Calculated properties

C12H16Cl3N8Ru (C2/c, No. 15)
functional: r2SCAN+rVV10
conduction-band density-of-states effective mass: 20 m0
CB effective density of states at 300 K: 2.2e+21 per cm³
energy offset of the next same-spin conduction band: 2.14 eV
effective hole mass for density of states calculations: 13 m0
N_v at 300 K: 1.2e+21 per cm³
separation of the two highest valence bands in the VBM spin channel: 0.28 eV

AgPbICl2 (P21/m)
functional: r2SCAN+rVV10
E_hull: 53 meV atom⁻¹
E_coh per atom: 3.00 eV per atom
ρ: 5.85 g cm⁻³
E_form (SOC): -0.869 eV per atom

HfVI6 (P-31m, No. 162)
functional: r2SCAN+U+rVV10
net magnetization: 0.00 μB/atom

K2PO3F (Pnma)
functional: r2SCAN
elastic stiffness constant C44: 14.3 GPa
elastic stiffness constant C55: 16.2 GPa
elastic stiffness constant C66: 8.4 GPa

Sr5Sb3 (P63/mcm, No. 193)
functional: r2SCAN+rVV10
n(Sb 5s) per atom summed over filled states: 1.8
E_F-referenced center of mass of the occupied Sb 5s partial DOS: -9.20 eV
n(Sb 5p) per atom summed over filled states: 4.9
E_F-referenced center of mass of the occupied Sb 5p partial DOS: -2.34 eV

YMg12 (I4/mmm, No. 139)
functional: r2SCAN
absorption cross section per unit volume of a small sphere in water from 400 to 700 nm: 8.4 μm²/μm³
absorption cross section per unit volume of a small sphere in water from 700 to 1350 nm: 2.4 μm²/μm³

LaRu2PN (Cmcm, No. 63)
functional: r2SCAN
ε_2 at 0.5 eV excluding the intraband (Drude) term: 69
ε_2 at 0.75 eV excluding the intraband (Drude) term: 44
ε_2 at 1 eV excluding the intraband (Drude) term: 36
ε_2 at 1.25 eV excluding the intraband (Drude) term: 27
ε_2 at 1.5 eV excluding the intraband (Drude) term: 25
ε_2 at 2 eV excluding the intraband (Drude) term: 21

Nd3MnBi5 (P63/mcm, No. 193)
functional: r2SCAN+rVV10
reflectance at a wavelength of 450 nm: 51 %
reflectance at a wavelength of 550 nm: 54 %
reflectance at a wavelength of 633 nm: 53 %
reflectance at a wavelength of 650 nm: 53 %